First-principles data

NaP2PtRb [Cmcm, No. 63] | DFT (r2SCAN) | nearest neighbours (P–P): 2.18 Å | nearest neighbours (Pt–P): 2.40 Å | nearest neighbours (Na–P): 2.97 Å | nearest neighbours (Rb–P): 3.45 Å
GdInSe2 [R-3m, No. 166] | r2SCAN+rVV10 | nearest neighbours (Gd–Se): 2.89 Å | nearest neighbours (In–Se): 3.26 Å
Ca4Ag2Ge [R-3m] | DFT (r2SCAN) | nearest neighbours (Ca–Ag): 3.13 Å | nearest neighbours (Ca–Ge): 3.14 Å
AgIn3Ga [Cmce] | DFT (r2SCAN) | nearest neighbours (Ga–Ga): 2.55 Å | nearest neighbours (Ag–Ag): 2.86 Å | nearest neighbours (In–Ga): 2.86 Å | nearest neighbours (Ag–In): 2.95 Å